Formula; Case; Method; Remark; Δd_1,2/d_bulk (cation layers counted from the positive-polarization face) [%]; Δd_2,3/d_bulk (cation layers counted from the positive-polarization face) [%]; Δd_3,4/d_bulk (cation layers counted from the positive-polarization face) [%]; Δd_4,5/d_bulk (cation layers counted from the positive-polarization face) [%]
free-standing (101)-oriented film of polar orthorhombic HfO₂ (Pmn21, 5 cation layers thick); indexed on a 3.4 × 5.1 × 3.8 Å cell, bare, faces named by its polarization as cut; r2SCAN+rVV10; "this method missed its lab check; the film left that phase as it relaxed, and what it became depends on the search"; 4.6; 4.6; 3.7; 7.3